DFT results

LAK ΔSCF on r2SCAN geometries gives an O atom (neighbours Ga at 1.93 Å (which has 4 O), Ga at 1.96 Å (4 O), Zn at 2.14 Å (4 O), In at 2.41 Å (5 O); 3.15 Å from the defect) at an O vacancy holding two H (charge 0; as two H on metals; the missing O was bonded to 2 In and 2 Zn; nearest metals Zn at 2.1 Å, In at 2.2 Å, Zn at 2.6 Å, In at 3.2 Å and Ga at 3.4 Å) in low-density non-crystalline InGaZnO₄ (mass density 5.24 g/cm³) (remark: not checked against measurements; a learned potential made the glass; includes a lasting rearrangement of the glass) an O 1s XPS binding energy shift vs. the mean over O atoms in the defect-free film of 0.85 eV. HSE06 ΔSCF on r2SCAN geometries gives an O atom (neighbours Ga at 1.88 Å (which has 4 O), In at 2.06 Å (6 O), In at 2.10 Å (5 O)) in amorphous In-Ga oxide (In:Ga = 3:1) (defect-free, quenched sample 4) (remark: not checked against measurements; a learned potential made the glass) an O 1s XPS binding energy shift vs. the mean over O atoms in the defect-free film of 0.46 eV. HSE06 ΔSCF gives an O atom (bonded to 1 Si at 1.64 Å and 2 Hf at 2.15 to 2.19 Å; 2.4 Å from the defect's centre; 0.2 Å into the amorphous SiO2 from the interface) at an O vacancy (charge -1; spin moment 1 μB; 0.5 Å into the monoclinic HfO2 from the interface) in a stack of m-phase HfO₂(001) on an amorphous SiO₂ layer (remark: atoms' shifts narrowly missed their lab check; one small model of the interface; the mean of any spin-split line; includes this model's interface dipole) a ΔEB(O 1s) relative to the average inside defect-free monoclinic HfO₂ of 0.41 eV. LAK ΔSCF on r2SCAN geometries predicts that an O atom (bonded to 1 Ti at 1.95 Å and 2 Hf at 2.13 to 2.17 Å; 1.6 Å from the defect's centre; 1.9 Å into the monoclinic HfO2(010) from the electrode's outer plane) at an O vacancy (2.1 Å into the monoclinic HfO2(010) from the electrode's outer plane) in a stack of TiN(001)/m-HfO₂(010)/TiN(001) stack with 7.5 extra O atoms per nm² (remark: atoms' shifts narrowly missed their lab check; one small model of the interface; includes a wider rearrangement of the stack) has an O 1s core-level shift (CLS) referenced to the same atom in the defect-free cell of 0.43 eV. LAK ΔSCF on r2SCAN geometries predicts that an O atom (neighbours Ga at 1.87 Å (which has 3 O), Ga at 1.87 Å (4 O), Ga at 1.94 Å (5 O); 2.42 Å from the defect) at an O vacancy (charge 0; the missing O was bonded to 3 Ga; nearest metals Ga at 1.3 Å, Ga at 1.7 Å, Ga at 3.0 Å, Ga at 3.2 Å and Ga at 3.3 Å) in Ga₂O₃ in the amorphous state (remark: not checked against measurements; a learned potential made the glass; includes a lasting rearrangement of the glass) has an O 1s XPS binding energy shift vs. the mean over O atoms in the defect-free film of 0.49 eV. LAK ΔSCF on r2SCAN geometries predicts that the O atom (of those within 4 Å) whose 1s level changes most at an O vacancy (charge 0) in amorphous mixed oxide of indium, gallium and zinc in the atomic proportions 5:1:3 (remark: not checked against measurements; a learned potential made the glass; some sites may ionize in a larger cell; some sites aren't minima in HSE06) has an O 1s BE shift vs. the defect-free film's O mean (average of 15 sites) of -0.06 eV, an O 1s core-level binding energy shift relative to the O average in the defect-free film (minimum over 15 sites) of -1.03 eV, an O 1s binding energy minus its mean over O atoms in the defect-free film, highest of 15 sites of 0.55 eV and an intersite spread in the chemical shift of the O 1s photoelectron binding energy (1σ, 15 sites) of 0.38 eV. HSE06 ΔSCF on r2SCAN geometries gives an O atom (neighbours Ga at 1.83 Å (which has 4 O), Ga at 1.90 Å (4 O), Ga at 2.05 Å (4 O); 2.29 Å from the defect) at an O vacancy holding one H (charge -1; as H on metal; the missing O was bonded to 3 Ga; nearest metals Ga at 1.8 Å, Ga at 1.9 Å, Ga at 2.2 Å, Ga at 3.3 Å and Ga at 3.9 Å) in a-In-Ga-O (cation ratio In:Ga = 1:5) (remark: not checked against measurements; a learned potential made the glass; metals trap two of the electrons, and in HSE06 such forms are almost never as stable as charge +1; without the cell's charged background, about 0.2 eV higher per unit of positive charge) an O 1s XPS binding energy shift vs. the mean over O atoms in the defect-free film of 0.16 eV. LAK ΔSCF on r2SCAN geometries gives an O atom (of a hydroxyl; neighbours Zn at 2.11 Å (which has 5 O), In at 2.19 Å (6 O), In at 2.40 Å (6 O); H at 0.972 Å; 0.97 Å from the defect) at interstitial H (charge -1; as a hydroxyl; nearest metals Zn at 2.2 Å, Zn at 2.4 Å, In at 2.6 Å, In at 2.6 Å and In at 2.7 Å) in a-In-Zn-O (cation ratio In:Zn = 1:1) (remark: a learned potential made the glass; metals trap two of the electrons, and in HSE06 such forms are almost never as stable as charge +1; includes a lasting rearrangement of the glass; without the cell's charged background, about 0.2 eV higher per unit of positive charge) an O 1s XPS binding energy shift vs. the mean over O atoms in the defect-free film of 0.57 eV. PBEsol ΔSCF on HSE06 geometries gives an O atom (bonded to 2 Al at 1.72 to 1.74 Å with an angle of 149°; 1.6 Å from the defect's centre; 5.1 Å into the amorphous Al2O3 from the interface) at an O vacancy (charge +2; 4.5 Å into the amorphous Al2O3 from the interface) in a stack of Al₂O₃/In₀.₅Ga₀.₅As(001) stack (cation-terminated substrate) (remark: atoms' shifts narrowly missed their lab check; one small model of the interface; the alloy is an ordered stand-in) a ΔEB(O 1s) referenced to the average line position inside the a-Al₂O₃ layer without the defect of -0.10 eV, an O 1s ΔBE (initial-state part, ref. mean BE inside a-Al₂O₃ without the defect) of 0.29 eV and a final-state term in ΔEB(O 1s), taking the interior mean of the defect-free amorphous Al₂O₃ as zero of -0.39 eV. r2SCAN ΔSCF on r2SCAN+rVV10 geometries gives an O atom (bonded to H and C; donating an H bond to O) of intact adsorbed acetylacetone (enol) on bare GaAs(110) (coverage 0.74 per nm²) (remark: not checked against measurements; less sure, as electrons probably drifted into a level that the hole pulls down) a core-level O 1s binding-energy shift (relative to O bonded to H and C in gaseous Hacac) of 0.05 eV and a final-state (screening) part of the O 1s shift (relative to O bonded to H and C in gaseous Hacac) of -1.69 eV. PBEsol ΔSCF on HSE06 geometries predicts that an O atom (bonded to 2 Si at 1.63 to 1.65 Å with an angle of 121°; 3.4 Å from the defect's centre; 1.8 Å into the Si from the interface) at a Si dangling bond (backed by three Si, a model of the Pb1 centre) (charge 0; spin moment 1 μB; 1.1 Å into the Si from the interface) in a stack of Si₄O₅N₂-covered Si(001) (remark: atoms' shifts narrowly missed their lab check; one small model of the interface; the mean of any spin-split line; includes this model's interface dipole) has a ΔEB(O 1s) referenced to the average line position inside the a-Si₄O₅N₂ layer without the defect of -1.45 eV. HSE06 ΔSCF predicts that an O atom (bonded to 1 Sn at 2.06 Å, 1 Zn at 2.22 Å and 2 In at 2.25 to 2.40 Å; bonded to the added Sn; 4.5 Å into the amorphous In3GaZn2O8 from the interface) at Sn on In's site with added H (charge +2; 4.4 Å into the amorphous In3GaZn2O8 from the interface) in a stack of all-amorphous HfO₂-on-In₃GaZn₂O₈ stack (remark: atoms' shifts narrowly missed their lab check; one small model of the interface) has an O 1s core-level shift (CLS) referenced to the same atom in the defect-free cell of 0.72 eV. HSE06 ΔSCF on r2SCAN geometries predicts that S on the O site neighboring Ge on the Si site in alpha-quartz silica [P3₂21, trigonal] (charge 0, atom: O with 1 Si at 1.62 Å and 1 Ge at 1.74 Å, 1.7 Å from the defect) (remark: such values missed their lab check) has an O 1s binding energy shift with respect to the pristine bulk of -0.26 eV. r2SCAN ΔSCF gives As on Ge's site next to interstitial O in diamond-cubic Ge [Fd-3m] (at the measured lattice, charge +1, atom: O with 2 Ge at 1.78 to 1.80 Å, part of the defect) (remark: such values missed their lab check; one k-point can split like atoms by about 0.3 eV) an O 1s core-level shift with respect to the oxygen interstitial in the 0 charge state of 0.36 eV, an O 1s initial-state CLS vs. O_i (q = 0) of 0.36 eV and a final-state screening term in ΔEB(O 1s) relative to O_i(q = 0) of 0.00 eV. PBEsol ΔSCF on r2SCAN geometries gives an O interstitial defect neighboring a N interstitial defect in 4H-silicon carbide [P6₃mc, hexagonal] (4H polytype, charge +1, on the C site with 4 Si at 1.89 Å, atom: O with 1 C at 1.46 Å and 2 Si at 1.68 to 1.73 Å, part of the defect) (remark: such values missed their lab check) an O 1s binding energy minus that of oxygen substituting for carbon in charge state +2 of -0.28 eV. HSE06 ΔSCF on r2SCAN geometries gives interstitial O neighboring Si on the In site in c-indium oxide (charge +1, on the In site with 6 O at 2.13 to 2.23 Å, atom: O with 1 O at 1.48 Å and 1 Si at 1.73 Å, part of the defect) (remark: such values missed their lab check) an O 1s binding energy shift with respect to the pristine bulk of 2.96 eV.